* KCu3WS4 in P2: r2SCAN meta-GGA maximum local magnetic moment 0.81 μB, magnetisation μ_0M 0.00 T, FM stabilisation energy against the most favourable competing order -8 meV per magnetic atom
* Ag5Ir3Te6 in #63: r2SCAN meta-GGA ΔH_f 0.02 eV/atom